crystal	symmetry	functional	remark	mixing energy relative to CoIn4 and CoMg4 in the Pm-3m structure [meV per atom]
In2Mg2Co	P4/mmm, tetragonal	rVV10	doubtful: the cell and its end members may not have kept one structure	-32.94